Calculated properties

formula, symmetry, system, method, remark, result
TiHfSi2, "P2_1/m, monoclinic", (100) plane strained biaxially by +2%, MACE-MPA-0 (machine-learned potential), -, strain energy Es 13.04 meV per atom; ⟨σ∥⟩ (tension positive) 6.272 GPa
BiSbSeTe2, -, "atomically thin sheet, uniaxial ΔL/L0 = +0.8% along the in-plane direction orthogonal to a shortest lattice vector", RPBE+D3, -, strain energy Es 0.330 meV per atom; uniaxial stress as force per unit width (positive for tension) 0.497 N/m
Al5Rh2Ru3, "P4/mmm, tetragonal", (100) plane strained biaxially by -1%, GGA-PBEsol, -, strain energy Es 3.104 meV per atom; ⟨σ∥⟩ (tension positive) -3.824 GPa
FeCrO3, "R3c, rhombohedral", (0001) plane strained biaxially by +2%, GGA-PBE, doubtful, strain energy Es 7.832 meV per atom